Calculated properties

compound  symmetry  functional  remark  formation energy [eV per atom]
Y3ScIn4  Im-3m  r2SCAN-L  doubtful: it includes the strain energy of another functional's geometry  -0.49
Mg6ZnGa2  P-62m  LDA  doubtful: it includes the strain energy of another functional's geometry  -0.11